{"formula": "LuHCl", "sg": "No. 166", "xc": "HSE06+D3(BJ)", "density of states within about 0.2 eV of the Fermi level [states/eV per atom]": 0.108}
{"formula": "Al₂TaC₃", "sg": "No. 164", "xc": "hybrid DFT (HSE06)", "density of states within about 0.2 eV of the Fermi level [states/eV per atom]": 0.204, "shear modulus (Hill average) [GPa]": 117.6, "Young's modulus (Hill average) [GPa]": 302.5, "elastic constant C11 [GPa]": 447.2, "elastic constant C12 [GPa]": 149.2, "elastic constant C13 [GPa]": 121.4}
{"formula": "ZrNbAl₄", "sg": "No. 216", "xc": "r2SCAN+rVV10", "density of states within about 0.2 eV of the Fermi level [states/eV per atom]": 0.358}
{"formula": "Sc₂AsO₂", "sg": "No. 139", "xc": "PBEsol+SOC", "density of states within about 0.2 eV of the Fermi level [states/eV per atom]": 0.130}
{"formula": "full-Heusler YPd₂Sn", "case": "P = 10 GPa", "xc": "SOGGA", "density of states within about 0.2 eV of the Fermi level [states/eV per atom]": 0.492, "mean Fermi velocity [10⁵ m/s]": 4.945}
{"formula": "metallic silver", "case": "uniaxially strained by -1% along [110]", "xc": "HSE12s", "density of states within about 0.2 eV of the Fermi level [states/eV per atom]": 0.233, "mean Fermi velocity [10⁵ m/s]": 16.20}
{"formula": "ErInCu₄", "sg": "No. 216", "xc": "hybrid DFT (HSE06)", "remark": "doubtful: the run may have ended in a false, metastable or unconverged electronic or spin state", "density of states within about 0.2 eV of the Fermi level [states/eV per atom]": 1.055, "spin polarisation near the Fermi level [%]": -84.91, "largest spin moment on one atom [μB]": 0.664}
{"formula": "NbCu₂Al", "sg": "No. 99", "xc": "rSCAN", "density of states within about 0.2 eV of the Fermi level [states/eV per atom]": 0.326, "mean Fermi velocity [10⁵ m/s]": 6.292}
{"formula": "Pb₃Se₄", "sg": "No. 12", "case": "with the lattice vectors of Sn₃Se₄", "xc": "DFT (r2SCAN)", "density of states within about 0.2 eV of the Fermi level [states/eV per atom]": 0.435}
{"formula": "Zr₂RuVN₄", "sg": "No. 156", "xc": "HISS", "density of states within about 0.2 eV of the Fermi level [states/eV per atom]": 0.464}
{"formula": "Ti₂AlC MAX phase", "xc": "hybrid DFT (HSE06)", "density of states within about 0.2 eV of the Fermi level [states/eV per atom]": 0.239}
{"formula": "RuCu", "sg": "No. 129", "xc": "hybrid DFT (HSE06)", "density of states within about 0.2 eV of the Fermi level [states/eV per atom]": 0.644, "mean Fermi velocity [10⁵ m/s]": 5.263}
{"formula": "RhIr4Al5", "sg": "P4/mmm", "xc": "DFT (PBEsol)", "density of states within about 0.2 eV of the Fermi level [states/eV per atom]": 0.219, "shear modulus (Hill average) [GPa]": 118.9, "Young's modulus (Hill average) [GPa]": 306.1, "elastic constant C11 [GPa]": 375.5, "elastic constant C12 [GPa]": 165.9, "elastic constant C13 [GPa]": 178.0}
{"formula": "TbSF", "sg": "No. 129", "xc": "DFT (r2SCAN)", "density of states within about 0.2 eV of the Fermi level [states/eV per atom]": 1.720, "spin polarisation near the Fermi level [%]": -100, "largest spin moment on one atom [μB]": 5.918}
{"formula": "Pt₆CdAg₃", "sg": "No. 6", "case": "under biaxial strain of +2.25% in the (010) plane, other dimensions fixed", "xc": "HSE12s", "density of states within about 0.2 eV of the Fermi level [states/eV per atom]": 0.432, "energy relative to the unstrained cell [meV/atom]": 19.57, "mean in-plane stress, positive in tension [GPa]": 8.229}
{"formula": "Ta₄Ti₃", "sg": "No. 191", "xc": "DFT (r2SCAN)", "density of states within about 0.2 eV of the Fermi level [states/eV per atom]": 1.571}
{"formula": "VSTe", "sg": "No. 156", "xc": "rVV10", "density of states within about 0.2 eV of the Fermi level [states/eV per atom]": 0.822, "spin polarisation near the Fermi level [%]": 79.07, "largest spin moment on one atom [μB]": 1.137}
{"formula": "Sn₂ZnN", "sg": "No. 12", "xc": "DFT (r2SCAN)", "density of states within about 0.2 eV of the Fermi level [states/eV per atom]": 0.294, "mean Fermi velocity [10⁵ m/s]": 9.387}
{"formula": "CaAuAs", "sg": "No. 187", "case": "uniaxially strained by +1.5% along [11̄00]", "xc": "MN12-SX", "density of states within about 0.2 eV of the Fermi level [states/eV per atom]": 0.159, "mean Fermi velocity [10⁵ m/s]": 4.662}
{"formula": "ZnNiCu", "sg": "No. 74", "xc": "hybrid DFT (HSE06)", "density of states within about 0.2 eV of the Fermi level [states/eV per atom]": 0.300}
{"formula": "YCuAu₂", "sg": "No. 123", "xc": "optB86b-vdW", "density of states within about 0.2 eV of the Fermi level [states/eV per atom]": 0.580, "mean Fermi velocity [10⁵ m/s]": 5.878}
{"formula": "BaLaZn₃In", "sg": "No. 156", "xc": "vdW-DF2", "density of states within about 0.2 eV of the Fermi level [states/eV per atom]": 0.944}
{"formula": "Ti₃WCN₃", "sg": "No. 123", "xc": "optB88-vdW", "density of states within about 0.2 eV of the Fermi level [states/eV per atom]": 0.457}
{"formula": "TiRuRhMg", "sg": "No. 216", "xc": "DFT (PBEsol)", "density of states within about 0.2 eV of the Fermi level [states/eV per atom]": 0.630, "mean Fermi velocity [10⁵ m/s]": 4.719, "shear modulus (Hill average) [GPa]": 80.47, "Young's modulus (Hill average) [GPa]": 210.4, "elastic constant C11 [GPa]": 296.7, "elastic constant C12 [GPa]": 124.7}